polar orthorhombic (Pca21) Hf0.5Zr0.5O2 with Ba on 6.25% of the cation sites and compensating vacancies on 3.12% of the O sites, clamped to the polar phase's (001) plane at -2% biaxial strain, in its own lowest orientation, one quasi-random Hf15Zr15Ba2O62 cell by r2SCAN+rVV10 → effective coordination number of O 3.2, mean bond length of O 2.131 Å
tetragonal (P42/nmc) Hf0.25Zr0.75O2 with Al on 6.25% of the cation sites and compensating vacancies on 1.56% of the O sites, stress-free, one quasi-random Zr23Hf7Al2O63 cell by r2SCAN+rVV10 → effective coordination number of O 3.1, mean bond length of O 2.110 Å